Calculated properties

We ran DFT (PBEsol) on an As substitutional on N (site 2 of 2) in AuAgC4N4 (space group P2/c) (on 1 of 16 sublattice sites) and found that its substitution energy is 2.27 eV.